Simulation summary

According to DFT (PBEsol), Cd2AlPN4 (Pmn21) has a mean electron effective mass of 0.27 electron masses.
According to DFT (PBEsol), Cs₅AuSOSe (P4mm, No. 99) has a mean electron effective mass of 0.45 electron masses.
At the DFT (PBEsol) level, CaAg₂Se₂ (P3̄m1, No. 164) shows a mean electron effective mass of 0.08 electron masses.
At the DFT (r2SCAN) level, Ga₂Al₂As₃Sb (R3m, No. 160) shows a mean electron effective mass of 0.09 electron masses.